{"compound": "Rh", "space_group": "Fm-3m, #225", "system": "free-standing (111) slab, 0.44 nm thick,, 2-atomic-layer-thick film", "method": "r2SCAN", "remark": "the relaxation wasn't fully converged; magnetic here, unlike the bulk, perhaps spuriously; its moments are unsure; another spin state competes", "highest atom-resolved magnetic moment [μB]": 0.06, "net magnetic moment per 2-atom cell (sum of atomic moments) [μB]": 0.12}
{"compound": "RhAl", "space_group": "Pm-3m", "system": "free-standing 0.48 nm diameter [100] nanowire, 4 atoms per repeat, as Al2Rh2", "method": "r2SCAN", "remark": "magnetic here, unlike the bulk, perhaps spuriously", "highest atom-resolved magnetic moment [μB]": 0.40, "minimum local magnetic moment (negative if antiparallel to the largest) [μB]": -0.01, "net magnetic moment per 4-atom cell (sum of atomic moments) [μB]": 0.78}